crystal & symmetry & case & theory & remark & net unpaired spin on all silicon atoms combined [electrons] & net unpaired spin on all technetium atoms combined [electrons] \\
\hline
diamond cubic Si & Fd-3m & Tc on Si's site, charge +1, spin 1, about Td symmetry & hybrid DFT (HSE06) & not fully relaxed & 0.06 & 1.94 \\